At the r²SCAN+rVV10 level, adsorbed Bi cluster of size n = 6 on Pt(111) (lowest form found, unreacted with the surface) (remark: this method missed its lab check; a larger cell may hold a lower, longer shape; the program warned about an electronic state) shows an energy gain per atom on clustering of isolated adatoms (positive if clustering is favourable) of -0.59 eV, an adatom detachment energy (one atom, final state an isolated adatom) of -1.20 eV, a cohesive energy per atom of the adsorbed cluster, including its bonding to the surface, vs. free atoms (positive = bound) of 4.03 eV, a dissociation energy into adsorbed 4-atom and 2-atom clusters of -1.65 eV and a dissociation energy into adsorbed 3-atom and 3-atom clusters of -1.41 eV.